First-principles data

tetragonal GaY₅Te₄ (#87) / r2SCAN+rVV10 / unscreened plasma energy of free electrons 3.52 eV / least unscreened plasma energy over polarisations 3.33 eV / lowest plasmon 15.67 eV / sunlight absorbed by an opaque piece 61 % / daylight through a 10 nm film 47 % / width of hyperbolic range 0.00 eV